Crystal & Symmetry & System & Theory & Density of states within about 0.2 eV of the Fermi energy [states/eV per atom] \\
\hline
Pd$_{4}$Au$_{5}$ & I4/mmm, No. 139 & (100) face, film thickness 17.0 Å & DFT-PBEsol & 0.716 \\